r²SCAN run on LaY₂ScP₄ (lanthanum yttrium scandium phosphide) in Imma, ordered Imma structure with 62% unlike-atom pairs finished: ΔE vs. P2/m order = 11.32 meV/atom
HSE run on SrCaPb₂Te₄ (strontium calcium lead telluride) in Imma, ordered Imma structure with 62% unlike-atom pairs finished: ΔE vs. P2/m order = -9.720 meV/atom
PET-OMAD-S (machine-learned potential) run on Pb₄SSe₂Te in Imma, ordered Imma structure with 46% unlike-atom pairs finished: ΔE vs. P2/m order = -0.023 meV/atom
PET-OMat-S (machine-learned potential) run on Ba₂SrCdTe₄ (barium strontium cadmium telluride) in Imma, ordered Imma structure with 46% unlike-atom pairs finished: ΔE vs. P2/m order = 0.095 meV/atom
r2SCAN+D3(BJ) run on InSbSe₄ in P2/c (remark: doubtful: it includes the strain energy of another functional's geometry) finished: ΔE vs. P2/m order = -13.50 meV/atom
PET-OMAD-S (machine-learned potential) run on MgCdScN (magnesium cadmium scandium nitride) in P2₁/m, ordered Pm structure with 56% unlike-atom pairs finished: ΔE vs. P2/m order = 11.84 meV/atom
rev-vdW-DF2 run on HfZr₂PtSe₈ (hafnium zirconium platinum selenide) in C2/m finished: ΔE vs. P2/m order = 35.53 meV/atom
optB88-vdW run on Ni2GaSnAl in P21/m (remark: doubtful: it includes the strain energy of another functional's geometry) finished: ΔE vs. P2/m order = 1.986 meV/atom